Computed values

## hexagonal SrIn2P2 [P6_3/mmc]
r²SCAN results
computed Eg (direct): 0.73 eV

## monoclinic Zn3Al2S6 [C2]
HSE results
computed Eg (direct): 3.86 eV

## tetragonal lithium yttrium tetrafluoride (LiYF4) [I4_1/a]
r2SCAN0 results
computed Eg (direct): 11.67 eV
ρ_calc: 4.06 g cm⁻³
energy above the lowest-energy combination of other phases: -8 meV/atom
experiment: optical gap = 10.5 eV (host band transition energy), density = 3.99 g/cm³ (scheelite)

## tetragonal ZnBeGe2N4 [I-4]
HSE results
computed Eg (direct): 3.83 eV

## Tl2Ba3O6 [I4/mmm]
HSE results
computed Eg (direct): 1.41 eV
computed band gap including spin-orbit coupling: 0.06 eV

## β-selenious anhydride
HSE06+D3 results
computed Eg (direct): 5.64 eV
ρ_calc: 4.37 g cm⁻³
energy above the lowest-energy combination of other phases: 7 meV/atom
experiment: SeO2 (downeyite, P42/mbc): density = 4.161 g/cm³ (X-ray)

## rhombohedral Pb3SnTe4 [R-3m]
HSE results
computed Eg (direct): 0.89 eV

## rhombohedral MgMnF6 [R-3]
r2SCAN+U results
computed Eg (direct): 3.56 eV

## monoclinic tantalum dioxide fluoride (TaO2F) [C2/c]
r2SCAN+U results
computed Eg (direct): 2.37 eV
experiment: TaO2F (Pm-3m): optical gap = 4.1 eV (powder, diffuse reflectance)

## rhombohedral potassium hexafluororuthenate(V) (KRuF6) [R-3m]
HSE results
computed Eg (direct): 3.91 eV
computed band gap including spin-orbit coupling: 3.80 eV

## cubic In2V2O7 [Fd-3m]
HSE results
computed Eg (direct): 2.64 eV

## HgNO2 [P21/c]
HSE results
computed Eg (direct): 3.37 eV

## monoclinic Ag2HgSnTe2S2 [C2]
HSE results
computed Eg (direct): 0.58 eV

## tetragonal CsCdP [P4/nmm]
HSE results
computed Eg (direct): 1.16 eV
computed band gap including spin-orbit coupling: 1.09 eV
ρ_calc: 5.03 g cm⁻³
energy above the lowest-energy combination of other phases: -54 meV/atom

## tetragonal cadmium gallium sulfide (CdGa2S4) [I-4]
HSE06+D3 results
computed Eg (direct): 3.44 eV
ρ_calc: 4.13 g cm⁻³
energy above the lowest-energy combination of other phases: -29 meV/atom
experiment: smallest direct gap = 3.25 eV (thiogallate, 300 K, forbidden transition, optical), density = 3.94 g/cm³ (tetragonal chalcopyrite type, directly measured)

## monoclinic calcium pyroniobate (Ca2Nb2O7) [P2_1]
r2SCANh results
computed Eg (direct): 4.46 eV
computed band gap including spin-orbit coupling: 4.46 eV
ρ_calc: 4.51 g cm⁻³
energy above the lowest-energy combination of other phases: -20 meV/atom
experiment: density = 4.39 g/cm³; Ca2Nb2O7 (phase not stated): band gap = 4.3 eV (powder)